{"formula": "orthorhombic FePtNi2", "sg": "Pmm2, #25", "case": "-4.5% biaxial strain in (001), no Poisson relaxation", "xc": "GGA-PBE", "near-Fermi-level density of states (DOS, window half-width ≈ 0.2 eV) [states/eV per atom]": 0.855, "spin polarization near the Fermi level [%]": -54.19, "maximum local spin moment [μB]": 2.890, "strain energy [meV/atom]": 82.72, "average in-plane stress (tensile positive) [GPa]": -26.00}
{"formula": "rhombohedral TiCuRu2", "sg": "R3m, #160", "xc": "GGA-PBE", "near-Fermi-level density of states (DOS, window half-width ≈ 0.2 eV) [states/eV per atom]": 1.282}
{"formula": "tetragonal Ti2HfCN2", "sg": "I4/mmm, #139", "xc": "GGA-PBEsol", "near-Fermi-level density of states (DOS, window half-width ≈ 0.2 eV) [states/eV per atom]": 0.377}
{"formula": "Ti2Te3S", "case": "sheet", "xc": "GGA-PBE", "near-Fermi-level density of states (DOS, window half-width ≈ 0.2 eV) [states/eV per atom]": 0.624}
{"formula": "orthorhombic Pb3Ge5", "sg": "Pmm2, #25", "xc": "LAK", "near-Fermi-level density of states (DOS, window half-width ≈ 0.2 eV) [states/eV per atom]": 0.148}
{"formula": "trigonal CdGe2SiTe5", "sg": "P3m1, #156", "case": "-1.6% (0001) biaxial strain", "xc": "DFT-LDA", "near-Fermi-level density of states (DOS, window half-width ≈ 0.2 eV) [states/eV per atom]": 0.561, "average in-plane stress (tensile positive) [GPa]": -0.488}
{"formula": "rhombohedral Co3NiAl4", "sg": "R3, #146", "xc": "PW91", "near-Fermi-level density of states (DOS, window half-width ≈ 0.2 eV) [states/eV per atom]": 0.737}
{"formula": "L12 Fe3Ni", "case": "-3.6% (111) biaxial strain", "xc": "GGA-PBEsol", "near-Fermi-level density of states (DOS, window half-width ≈ 0.2 eV) [states/eV per atom]": 1.509, "spin polarization near the Fermi level [%]": 30.42, "maximum local spin moment [μB]": 1.543, "average in-plane stress (tensile positive) [GPa]": -19.79}
{"formula": "WC-type VC", "case": "+1% (0001) biaxial strain", "xc": "DFT-LDA", "near-Fermi-level density of states (DOS, window half-width ≈ 0.2 eV) [states/eV per atom]": 1.128, "average Fermi velocity [10⁵ m/s]": 2.463, "maximum local spin moment [μB]": 0.000, "strain energy [meV/atom]": 3.042, "average in-plane stress (tensile positive) [GPa]": 5.654}
{"formula": "trigonal Nb2C", "sg": "P-3m1, #164", "case": "+2.4% (0001) biaxial strain", "xc": "GGA-PBEsol", "near-Fermi-level density of states (DOS, window half-width ≈ 0.2 eV) [states/eV per atom]": 0.540, "strain energy [meV/atom]": 22.86, "average in-plane stress (tensile positive) [GPa]": 10.79}
{"formula": "tetragonal W2Si", "sg": "I4/mcm, #140", "xc": "optB88-vdW", "near-Fermi-level density of states (DOS, window half-width ≈ 0.2 eV) [states/eV per atom]": 0.582}
{"formula": "orthorhombic Ta2NbAl6", "sg": "C222, #21", "xc": "BLYP", "near-Fermi-level density of states (DOS, window half-width ≈ 0.2 eV) [states/eV per atom]": 0.740}
{"formula": "Heusler ZnCo2Ge", "case": "lattice fixed to that of FeCo2Ge", "xc": "PW91", "near-Fermi-level density of states (DOS, window half-width ≈ 0.2 eV) [states/eV per atom]": 0.641, "average Fermi velocity [10⁵ m/s]": 2.854, "spin polarization near the Fermi level [%]": 40.44, "maximum local spin moment [μB]": 0.215}
{"formula": "tetragonal GeScSbSe2Te2", "sg": "I-4m2, #119", "case": "+1.2% strain applied along the [001] axis", "xc": "r²SCAN", "remark": "doubtful", "near-Fermi-level density of states (DOS, window half-width ≈ 0.2 eV) [states/eV per atom]": 0.112}
{"formula": "tetragonal Zr2Co2In", "sg": "P4/mbm, #127", "xc": "GGA-PBE", "near-Fermi-level density of states (DOS, window half-width ≈ 0.2 eV) [states/eV per atom]": 0.918}
{"formula": "Al2B2N3As", "sg": "Cm", "xc": "GGA-PBEsol", "near-Fermi-level density of states (DOS, window half-width ≈ 0.2 eV) [states/eV per atom]": 0.142}